[r2SCAN molecular dynamics] aminated monoclinic HfO2(001), with 3.8 bridging NH2 and 3.8 bridging OH per nm², then modified (added HCl: 5.7 per nm²), recoil ejection of Cl from the surface, kick along the outward normal to the Cl atom, which has no covalent bonds to the surface and lies 0.08 Å below the highest atom, 1.06 nm² cell at 0 K, one trajectory after a recoil of 1.248 eV, the departing fragment being the kicked atoms with any ligands that hung on them, less any that have broken away (remark: may be off, as the trajectory didn't conserve energy well): spin moment integrated in the departing fragment's atomic spheres at 20.8 fs = 0.00 Bohr magnetons, spin moment integrated in the departing fragment's atomic spheres at 41.8 fs = 0.00 Bohr magnetons, spin moment integrated in the departing fragment's atomic spheres at 70.3 fs = 0.00 Bohr magnetons, spin moment integrated in the departing fragment's atomic spheres at 104.8 fs = 0.00 Bohr magnetons, spin moment integrated in the departing fragment's atomic spheres at 136.3 fs = 0.00 Bohr magnetons, spin moment integrated in the departing fragment's atomic spheres at 179.8 fs = 0.00 Bohr magnetons